Simulation summary

We ran DFT-r2SCAN on Zr4AgZn (space group P4/mmm) and found that its ρλ product along [001] is 19.84 10⁻¹⁶ Ω m². When rhombohedral BaCaPtGa (space group R3m) is calculated with DFT-r2SCAN, the ρλ product along [001] is 28.08 10⁻¹⁶ Ω m². When cubic Y3GaN (space group Pm-3m) ([001] axis strained uniaxially by -0.8%) is calculated with DFT-r2SCAN, the ρλ product along [001] is 22.55 10⁻¹⁶ Ω m², the E_strain is 0.803 meV/atom and the stress along the uniaxial loading direction (positive for tension) is -1.549 GPa. We ran DFT-PBEsol on tetragonal ordered Hf0.5Zr1.5Zn (space group P4mm) and found that its ρλ product along [001] is 16.54 10⁻¹⁶ Ω m². When tetragonal MgScGa2 (space group P4/mmm) is calculated with DFT-r2SCAN, the ρλ product along [001] is 13.61 10⁻¹⁶ Ω m². We ran DFT-r2SCAN on tetragonal MoTaN (space group P4/nmm) (at the lattice parameters of ZrTaN) and found that its ρλ product along [001] is 13.01 10⁻¹⁶ Ω m². We ran DFT-r2SCAN on BaCu3 (space group R-3m) and found that its ρλ product along [001] is 40.87 10⁻¹⁶ Ω m². When ZnCu5 (space group P4/mmm) is calculated with DFT-r2SCAN, the ρλ product along [001] is 8.377 10⁻¹⁶ Ω m². We ran DFT-PBEsol on tetragonal Ag2As (space group P4/nmm) and found that its ρλ product along [001] is 13.97 10⁻¹⁶ Ω m². When MgZnGa (space group I4mm) is calculated with DFT-PBEsol, the ρλ product along [001] is 9.073 10⁻¹⁶ Ω m². When Mg4CuGa (space group I422) is calculated with DFT-r2SCAN, the ρλ product along [001] is 12.34 10⁻¹⁶ Ω m². When trigonal niobium hemicarbide (space group P-3m1) is calculated with DFT-PBEsol, the ρλ product along [001] is 19.56 10⁻¹⁶ Ω m². We ran DFT-r2SCAN on rhombohedral CoPtGe2Si2 (space group R-3m) and found that its ρλ product along [001] is 22.70 10⁻¹⁶ Ω m². When tetragonal BaZnSi3 (space group I-4m2) (at the lattice parameters of BaZnAl3) is calculated with DFT-PBEsol, the ρλ product along [001] is 22.82 10⁻¹⁶ Ω m². When rhombohedral Ti2SnN (space group R3m) is calculated with DFT-PBEsol (remark: doubtful), the ρλ product along [001] is 29.87 10⁻¹⁶ Ω m². We ran DFT-r2SCAN on ZnAu (space group P-3m1) (3 + 3 superlattice) and found that its ρλ product along [001] is 15.07 10⁻¹⁶ Ω m².